Computed values

Se on the O site (Se_O) in monoclinic HfO2 (4e Wyckoff site, 3 Hf + 1 O neighbours, mean distance 2.19 Å, chemical potentials set to the elemental phases) was studied in rev-vdW-DF2 with HSE06 band edges (remark: not checked against measurements), where its formation energy with Fermi level in mid gap equals 6.59 eV and its most stable charge with Fermi level in mid gap equals 0.00 e.

Within r²SCAN+rVV10, the reaction [C4H10O3P]H* + Hf(NMe2)4 → [C4H10O3P]Hf(NMe2)3* + HNMe2 (Hf(NMe2)4 = tetrakis(dimethylamido)hafnium) at a full inhibitor layer of butylphosphonic acid (bound by BuPO3H2 + OH* → PC4H10O3* + H2O; 4.5 per nm²), less one molecule per cell, on m-ZrO2(-111) hydroxylated with 4.5 bridging OH nm⁻² (1.33 nm² surface unit cell) (remark: not checked against measurements; a chelated product may be lower; the reference layer relaxed to a lower form) is found to have a reaction energy (from the separated reactants to the adsorbed products) of -2.03 eV and a reaction energy (from the separated reactants to the separated products) of -1.16 eV.

the surface reaction SiClF2(a) → SiF2(a) + Cl(a) on the Si termination of hexagonal MoSi2(10-11) was studied in harmonic transition-state theory on r²SCAN+rVV10//rev-vdW-DF2 (remark: the same calculation in rev-vdW-DF2 missed its lab check on barriers; the saddle has no imaginary mode on a rigid slab), where its log10 of the forward rate constant in s⁻¹ (200 °C) equals 11.1, its log10 of the forward rate constant in s⁻¹ (300 °C) equals 11.3, its log10 of the forward rate constant in s⁻¹ (400 °C) equals 11.5 and its log10 of the backward rate constant in s⁻¹ (300 °C, per site at unit coverages) equals 5.9.

the Mg + Au system (two neutral atoms in free space) (lowest state found, head-on (180° c.m. scattering), c.m. energies) was studied in scalar-relativistic MP2 (remark: not checked against measurements), where its distance of closest approach (at 1 eV) equals 1.855 Å, its distance of closest approach (at 3 eV) equals 1.747 Å, its distance of closest approach (at 10 eV) equals 1.547 Å, its distance of closest approach (at 30 eV) equals 1.312 Å, its distance of closest approach (at 100 eV) equals 1.041 Å and its distance of closest approach (at 300 eV) equals 0.791 Å.

Within r2SCAN meta-GGA, an In atom (neighbours O at 2.08, 2.10, 2.11, 2.23, 2.24 and 2.33 Å; nearest metal Ga at 2.96 Å; 3.99 Å from the defect) at an O vacancy holding one H (charge 0; as H on metal; the missing O was bonded to 3 Ga; nearest metals Ga at 1.6 Å, Ga at 1.9 Å, Ga at 2.3 Å, Ga at 3.4 Å and Ga at 3.6 Å) in indium gallium oxide (amorphous, 1 In per 5 Ga) (remark: not checked against measurements; a learned potential made the glass; this method's Ga and In couplings were 30 to 70% too small in two measured radicals; the isotropic part lacks core polarization; this form is never the stable one in HSE06) is found to have an isotropic ¹¹⁵In hyperfine coupling of 32.6 MHz, a principal ¹¹⁵In hyperfine value (smallest in size) of 32.1 MHz, a principal ¹¹⁵In hyperfine value (middle in size) of 32.4 MHz and a principal ¹¹⁵In hyperfine value (largest in size) of 33.1 MHz.

the gas-phase reaction SnCl3(NHEt) → SnCl3(NH2) + C2H4 was studied in CCSD(T)//PBE0-D3(BJ) (remark: not checked against measurements), where its reaction enthalpy at 298 K equals 66.4 kJ/mol.

Within r²SCAN-D4//ωB97X-D3(BJ), the gas-phase dissociative electron attachment e⁻ + SiH2FBr → SiHFBr + H⁻ (remark: not checked against measurements) is found to have a thermochemical threshold energy at 0 K of 3.05 eV.

Within r²SCAN+rVV10//rev-vdW-DF2, bond scission in MoO(OH)* to give MoO* and OH* on a β-Mo2N(001) slab terminated by Mo and N atoms (remark: this method puts whole depositions too far uphill) is found to have a reaction energy (each species adsorbed separately) of 1.48 eV.

Within GGA-PBEsol, Si impurity at the hcp-Ru Σ13(31-40)[0001] STGB (areal solute density 1/0.83 nm⁻²) (remark: only its sign in r2SCAN was checked against measurements) is found to have a Rice-Wang change in the work of separation per solute atom (negative if embrittling) (solute left where the cleavage finds it) of -0.19 eV.

Within r²SCAN+rVV10 + harmonic transition-state theory on rescaled r²SCAN geometries and vibrations, S migration by the interstitial mechanism in NiSi (Pnma) (at rest S takes a site of Ni and pushes that atom out, in the fastest direction, along [010]) (remark: not checked against measurements; the small cell strains the saddle, raising its energy; the barrier within one plane is at rougher settings; one saddle of the network is mostly a move of host atoms, with an assumed prefactor; an unconverged hop may be higher; a lower path may have been missed; most of the impurity would be trapped at vacancies, so a measured diffusivity would be lower) is found to have a log10 of the diffusivity in m²/s (100 °C) of -26.3, a log10 of the diffusivity in m²/s (400 °C) of -17.7, a log10 of the diffusivity in m²/s (800 °C) of -13.7, an activation energy of diffusion (Arrhenius slope at 400 °C) of 1.43 eV and a log10 of the diffusion prefactor D0 in m²/s (400 °C) of -7.0.

aqueous Si-N acid hydrolysis of Si(OH)3-NHSiH3 (SiN cluster model) with H3O⁺ (3 additional explicit H₂O, etchant at 1 mol L⁻¹, alternative pathway (associative) rather than the lowest found) was studied in ωB97M-V/C-PCM//B3LYP-D4 (remark: this method missed its lab check; ωB97M-V's Si-N barriers are far below those from measured etch rates), where its Gibbs energy barrier at 25 °C (largest rise from the reactants or any minimum reached first) equals 43.7 kJ/mol.

Within r²SCAN+rVV10, initially clean Pt(110) after adsorption of 9.2 Cl atoms per nm² (surface unit cell of 0.87 nm²) (remark: from a provisional projection; its electronic state is in doubt; r2SCAN+rVV10's magnetism here may be an artefact) is found to have a mean Cl-Pt ICOHP (added Cl bonded to 2 Pt) of -1.96 eV and a mean Cl-Pt bond order ICOBI (added Cl bonded to 2 Pt) of 0.31.

An In atom (bonded to 5 O; 3.70 Å from the defect) at an O vacancy holding one H (charge +1; as H on metal; the missing O was bonded to 1 In, 1 Ga and 1 Zn; nearest metals Ga at 1.8 Å, Zn at 1.9 Å, In at 2.2 Å, In at 3.5 Å and Ga at 3.5 Å) in amorphous multicomponent oxide with In, Ga and Zn cations in a mole ratio of 2:1:2 was studied in HSE06 on r²SCAN geometries (remark: such values missed their lab check, which had only other elements; a learned potential made the glass), where its quadrupole coupling C_Q of ¹¹⁵In equals -251 MHz.

Within rev-vdW-DF2 with HSE06 band edges, S on the As site (S_As) in zinc-blende AlAs (Δμ_i = 0 for all elements, relative to the elemental phases) (remark: not checked against measurements) is found to have a formation energy with Fermi level in mid gap of -0.66 eV and a most stable charge with Fermi level in mid gap of 1 e.

Within r²SCAN+rVV10 on rev-vdW-DF2 geometries, an ordered monolayer of the thiol C11H24OS (R-SH → RS* + H*, R = 11-hydroxyundecyl, H* on a surface anion) on bare α-Al2O3(0001) (remark: this kind of calculation missed its lab check) is found to have a packing density with the lowest energy per molecule (out of 2.56, 3.41 and 5.11) of 3.41 molecules/nm².

Anti-site disordering in RuSi (Pm-3m) (long-range atomic order 0.91, ordered limit 1, random limit 0) was studied in r²SCAN on PBEsol geometries, where its rough share of the projected density of states at the Fermi level (on Si) equals 15 % and its rough share of the projected density of states at the Fermi level (on Ru) equals 85 %.